Computed values

tetragonal Ba2 O6 Sn1 Ti1 (P4/mmm), P4/mmm site ordering, fraction of unlike pairs = 67% by RPA@r2SCAN → energy relative to the Fm-3m ordering 7.438 meV atom⁻¹
tetragonal Ba2 Ge1 O6 Zr1 (P4/mmm), P4/mmm site ordering, fraction of unlike pairs = 67% by rigid-ion Morse (force field) → energy relative to the Fm-3m ordering 13.41 meV atom⁻¹
Pb2AlTaO6 (P4/mmm), P4/mmm order with 67% unlike pairs by r2SCAN → energy relative to the Fm-3m ordering 41.93 meV atom⁻¹
CeLi2In (P4/mmm), P4/mmm order with 67% unlike pairs by AM05+SOC (remark: doubtful: it includes the strain energy of another functional's geometry) → energy relative to the Fm-3m ordering 214.6 meV atom⁻¹
MgPd2Zn (P4/mmm), P4/mmm order with 33% unlike pairs by MS0 (remark: doubtful: it includes the strain energy of another functional's geometry) → energy relative to the Fm-3m ordering 8.083 meV atom⁻¹
Pb2HfNbO6 (P4/mmm), P4/mmm order with 33% unlike pairs by HSE06 (remark: doubtful: it includes the strain energy of another functional's geometry) → energy relative to the Fm-3m ordering -7.091 meV atom⁻¹
Ir2HgGa (P4/mmm) by PET-OMAD-S (machine-learned potential) → energy relative to the Fm-3m ordering -147.7 meV atom⁻¹
cubic Mn2 Nb1 W1 (Pm-3m) by LDA (remark: doubtful: it includes the strain energy of another functional's geometry) → energy relative to the Fm-3m ordering 5.749 meV atom⁻¹
tetragonal Hf1 O6 Pb2 Ti1 (P4/mmm), P4/mmm site ordering, fraction of unlike pairs = 33% by vdW-DF3-opt2 (remark: doubtful: it includes the strain energy of another functional's geometry) → energy relative to the Fm-3m ordering 14.18 meV atom⁻¹
tetragonal Ba2 Mg1 O6 W1 (P4/mmm), P4/mmm site ordering, fraction of unlike pairs = 33% by TM → energy relative to the Fm-3m ordering 200.1 meV atom⁻¹
cubic Au1 Pd2 Tl1 (Pm-3m) by SCAN (remark: doubtful: it includes the strain energy of another functional's geometry) → energy relative to the Fm-3m ordering 38.83 meV atom⁻¹